{"compound": "Al5As2P2Sb", "space_group": "Imm2, No. 44", "method": "DFT-r2SCAN", "lattice constant a [Å]": 4.026, "lattice constant b [Å]": 4.029, "lattice constant c [Å]": 28.44}